First-principles data

When high quartz (silicon(IV) oxide) is calculated with RPBE (remark: doubtful: it includes the strain energy of another functional's geometry), the energy relative to the C2221 structure is 15.14 meV/atom.